SrIn<sub>2</sub>Se<sub>2</sub>S<sub>2</sub> (Cccm) by r2SCAN+rVV10 => pressure derivative of the band gap 33.5 meV/GPa, computed change in band gap per unit volumetric strain -1.18 eV, computed change in the smallest direct energy gap per unit volumetric strain -1.48 eV, inverse volume compressibility 35.2 GPa
CuAu5 (P-62m) by r2SCAN meta-GGA => unscreened Drude plasma frequency ħω_p 8.25 eV, lowest principal unscreened plasma frequency 8.14 eV, localised surface plasmon Q factor (−ε<sub>1</sub>/ε<sub>2</sub>) for 633 nm light 1.0, fraction of incident sunlight absorbed by an opaque specimen 22 %, T<sub>vis</sub> of a 10 nm film 40 %, bandwidth of hyperbolic dispersion 0.00 eV